Calculated properties

Within DFT (r2SCAN), a (112)-oriented surface of LiRu3Al4 in Pmmm is found to have an electron work function of 4.29 eV.
A (115)-oriented surface of Cu15Al4Ge in P4/mmm was studied in DFT (r2SCAN), where its electron work function equals 4.87 eV.
Within DFT (r2SCAN), the (221) surface of B2 HfCo in Pm-3m is found to have an electron work function of 3.55 eV.
A (10-10)-oriented surface of Th5NiBi3 in P63/mcm (no spin) was studied in DFT (r2SCAN), where its electron work function equals 3.65 eV.